orthorhombic intermetallic Y3Pd2Ag3(011) slab (space group Cmcm) by r²SCAN+rVV10 -> E_vac − EF 3.89 eV
orthorhombic intermetallic Sc3Ni6Pb5 (space group Immm), neutral vacancy on the nickel sublattice (V_Ni), Ni-rich by r²SCAN -> formation energy E_f -0.23 eV
PbZrF6 (space group Cmme), (201) surface by r²SCAN -> VBM depth below vacuum 8.51 eV
cubic CdPo (cadmium polonide) (space group F-43m) by r²SCAN+rVV10 -> ΔEf -0.30 eV/atom
Ag4In4(TeO4)(SeO4)7 (space group Cm) by r²SCAN -> r2SCAN-calculated ε_inf 3.28
orthorhombic Y7Pd2Te2 (yttrium palladium telluride) (space group Imm2) by r²SCAN+rVV10 -> G 29 GPa, Young's modulus (Y) 76 GPa
trigonal Bi15Ba8PO48 (space group P312) by HSEsol -> ΔEf -1.44 eV/atom
hexagonal intermetallic Mg2PtAl (space group P63/mmc) by r²SCAN -> ΔEf -0.76 eV/atom
rhombohedral ScInTe3 (scandium indium telluride) (space group R3m) by derived from HSE06, and from the study of doping limits (r²SCAN+rVV10, against HSE06's band edges) -> energy span from the hole-doping limit to the electron-doping limit 1.24 eV
orthorhombic MoP2 (molybdenum diphosphide) (space group Cmc21) by r²SCAN -> calculated density 5.92 g cm⁻³, E_hull (compound itself excluded from the hull) -21 meV per atom, cohesive energy Ec 4.69 eV/atom, electronic density of states at the Fermi level N(EF) 0.17 per eV per atom
Gd2WO6 (space group P212121), interstitial Co by r²SCAN -> single-atom cobalt binding energy in the host -2.61 eV, relaxation volume Ω_rel of an interstitial cobalt atom 5.6 Å3, change in total magnetic moment of the cell on adding one Co atom 1 Bohr magnetons
monoclinic VAl31Bi16Sb16 (vanadium aluminum bismuth antimonide) (space group C2) by r²SCAN+rVV10 -> ΔEf -0.08 eV/atom
Cd2SiO4 (space group Pnma) by HSE06 -> calculated Eg 3.42 eV
rhombohedral Sr2PBr (space group R-3m) by r²SCAN+rVV10 -> ΔEf -1.83 eV/atom
rhombohedral Pb3B2O6 (space group R-3) by r²SCAN+rVV10 -> magnetization M 0.00 μB/atom
hexagonal intermetallic Ho2RuIr3(10-12) slab (space group P63/mmc) by r²SCAN -> E_vac − EF 3.60 eV